Calculated properties

Q: What does r2SCAN give for B5P2BiSb2 [R3m, rhombohedral]?
A: The energy of formation is 0.28 eV per atom.

Q: What does PBEsol give for Cu6Pd2BiSb [P-6m2, hexagonal]?
A: The energy of formation is 0.23 eV per atom.

Q: What does PET-OMat-S (machine-learned potential) give for MnFe3Si4 [R3, rhombohedral]?
A: The energy of formation is -0.50 eV per atom.

Task: estimate the HSE06 result for Ru3In2B2 [Cmmm, orthorhombic].
Answer: energy of formation -0.14 eV per atom

Q: What does LDA give for Ni2SnSb [P-6m2, hexagonal] (remark: doubtful: it includes the strain energy of another functional's geometry)?
A: The energy of formation is -0.34 eV per atom.

Q: What does MS-PBEl give for Zr3NbSe8 [P-6m2, hexagonal] (remark: doubtful: it includes the strain energy of another functional's geometry)?
A: The energy of formation is -1.09 eV per atom.

Task: estimate the RPA@PBEsol result for VPt [P4/nmm, tetragonal] (remark: doubtful: it includes the strain energy of another functional's geometry).
Answer: energy of formation -0.46 eV per atom

Q: What does MACE-MPA-0 (machine-learned potential) give for Y2Pd3ZnSi4 [P-4m2, tetragonal]?
A: The energy of formation is -0.80 eV per atom.

Q: What does PET-OMAD-S (machine-learned potential) give for TlCaSbBr6 [P312, trigonal]?
A: The energy of formation is -1.26 eV per atom.

Q: What does PBEsol give for ScLu5N6 [C2/m, monoclinic]?
A: The energy of formation is -1.95 eV per atom.

Task: estimate the r2SCAN+rVV10 result for Fe3SnTe2 [P63/mmc, hexagonal].
Answer: energy of formation 0.05 eV per atom

Task: estimate the GAM result for PdNi2B [Cmcm].
Answer: energy of formation -0.27 eV per atom

Task: estimate the mBEEF result for PbGe2SSe2 [P3m1, trigonal] (remark: doubtful: it includes the strain energy of another functional's geometry).
Answer: energy of formation -0.20 eV per atom

Task: estimate the GAM result for CaAuO2 [Cmmm].
Answer: energy of formation -1.22 eV per atom

Q: What does PBEsol give for Tl2LiTiCl6 [P-3m1, trigonal]?
A: The energy of formation is -1.45 eV per atom.

Task: estimate the LDA result for TiVSnS6 [R3, rhombohedral] (remark: doubtful: it includes the strain energy of another functional's geometry).
Answer: energy of formation -1.00 eV per atom